DFT results

B<sub>4</sub>Ir<sub>3</sub>Pd<sub>2</sub>Y<sub>2</sub> in No. 69; r2SCAN; plasma frequency: 3.02 eV; rms Fermi velocity: 3.38 ×10⁵ m/s; resistivity times mean free path: 20.0 ×10⁻¹⁶ Ω m²; lowest plasma frequency: 2.68 eV; highest plasma frequency: 3.30 eV; resistivity times mean free path along best axis: 16.7 ×10⁻¹⁶ Ω m²
MnRuTaTi in No. 216; r2SCAN; plasma frequency: 3.84 eV; rms Fermi velocity: 5.62 ×10⁵ m/s; resistivity times mean free path: 20.0 ×10⁻¹⁶ Ω m²
CdHoNi<sub>4</sub> in No. 216; r2SCAN; plasma frequency: 3.44 eV; rms Fermi velocity: 3.50 ×10⁵ m/s; resistivity times mean free path: 15.5 ×10⁻¹⁶ Ω m²; spin polarisation of current: -28 %
ordered CaMg<sub>1.5</sub>Cd<sub>0.5</sub> in No. 194; r2SCAN; plasma frequency: 3.86 eV; rms Fermi velocity: 5.47 ×10⁵ m/s; resistivity times mean free path: 19.2 ×10⁻¹⁶ Ω m²; lowest plasma frequency: 3.77 eV; highest plasma frequency: 4.02 eV; resistivity times mean free path along best axis: 18.1 ×10⁻¹⁶ Ω m²
Ba3Sr in P4/mmm; r2SCAN; plasma frequency: 1.87 eV; rms Fermi velocity: 3.60 ×10⁵ m/s; resistivity times mean free path: 53.9 ×10⁻¹⁶ Ω m²; lowest plasma frequency: 1.72 eV; highest plasma frequency: 2.15 eV; resistivity times mean free path along best axis: 42.2 ×10⁻¹⁶ Ω m²
CuPtSb<sub>2</sub>Sr in No. 129; r2SCAN; plasma frequency: 3.93 eV; rms Fermi velocity: 6.83 ×10⁵ m/s; resistivity times mean free path: 22.9 ×10⁻¹⁶ Ω m²; lowest plasma frequency: 2.59 eV; highest plasma frequency: 4.45 eV; resistivity times mean free path along best axis: 18.3 ×10⁻¹⁶ Ω m²
BiZr<sub>2</sub> in No. 63; r2SCAN; plasma frequency: 3.04 eV; rms Fermi velocity: 3.45 ×10⁵ m/s; resistivity times mean free path: 20.0 ×10⁻¹⁶ Ω m²; lowest plasma frequency: 2.93 eV; highest plasma frequency: 3.11 eV; resistivity times mean free path along best axis: 17.8 ×10⁻¹⁶ Ω m²
CuPd<sub>2</sub>Zn<sub>8</sub> in No. 2; r2SCAN; plasma frequency: 7.30 eV; rms Fermi velocity: 10.6 ×10⁵ m/s; resistivity times mean free path: 10.3 ×10⁻¹⁶ Ω m²; lowest plasma frequency: 6.73 eV; highest plasma frequency: 7.79 eV; resistivity times mean free path along best axis: 8.94 ×10⁻¹⁶ Ω m²
Ag<sub>4</sub>PtZn<sub>5</sub> in No. 123; r2SCAN; plasma frequency: 7.99 eV; rms Fermi velocity: 12.7 ×10⁵ m/s; resistivity times mean free path: 10.1 ×10⁻¹⁶ Ω m²; lowest plasma frequency: 7.76 eV; highest plasma frequency: 8.43 eV; resistivity times mean free path along best axis: 10.1 ×10⁻¹⁶ Ω m²
Li2USe3 in C2/m; r2SCAN; plasma frequency: 0.49 eV; rms Fermi velocity: 1.25 ×10⁵ m/s; resistivity times mean free path: 282 ×10⁻¹⁶ Ω m²; lowest plasma frequency: 0.20 eV; highest plasma frequency: 0.74 eV; resistivity times mean free path along best axis: 134 ×10⁻¹⁶ Ω m²
Ga<sub>5</sub>HfRu in No. 123; r2SCAN; plasma frequency: 5.46 eV; rms Fermi velocity: 7.21 ×10⁵ m/s; resistivity times mean free path: 12.4 ×10⁻¹⁶ Ω m²; lowest plasma frequency: 4.71 eV; highest plasma frequency: 5.80 eV; resistivity times mean free path along best axis: 10.9 ×10⁻¹⁶ Ω m²
MgIr3Ga2 in P4/mmm; r2SCAN; plasma frequency: 5.89 eV; rms Fermi velocity: 10.7 ×10⁵ m/s; resistivity times mean free path: 15.5 ×10⁻¹⁶ Ω m²; lowest plasma frequency: 5.18 eV; highest plasma frequency: 6.22 eV; resistivity times mean free path along best axis: 13.7 ×10⁻¹⁶ Ω m²